ZrCo5 intermetallic [F-43m] / HSE06 / average volume per atom 13.4 Å³/atom
palladium nickel silicide (Pd2NiSi4) [C2/m], [100] axis strained uniaxially by -0.8% / MACE-MPA-0 (machine-learned potential) / average volume per atom 14.9 Å³/atom